Calculated properties

diamond (carbon), (N(C)–B(C)) defect complex, charge -1, spin 1/2, about Cs symmetry / DD-PBE0 on HSE06 geometries / sum of B atomic spin populations 0.00 electrons / sum of C atomic spin populations 0.79 electrons / sum of N atomic spin populations 0.21 electrons